SnGeSi14 [P-42m], -4.5% uniaxial strain along [100], other dimensions held / PET-MAD-S 1.6 (machine-learned potential) / strain energy: 17.90 meV per atom / stress along the uniaxial loading direction (positive for tension): -6.166 GPa
HfTi3O8 [#21] / GLLB-SC / theoretical E_g^dir: 4.488 eV
TaW2N3 [Cm], on the lattice of TaNb2N3 / DFT (r2SCAN) / average nearest-neighbor distance: 2.214 Å / ⟨d⟩ from the W site to its 6 NNs: 2.234 Å
SbNbO4 [Cmmm], at 4 GPa / HSEsol (remark: doubtful: the step to a band edge, which was taken from another method's bands, may not hold here) / theoretical energy band gap: 0.85 eV; vs observed: SbNbO4 (Pna21) at ambient pressure: band gap 3.12 eV (powder)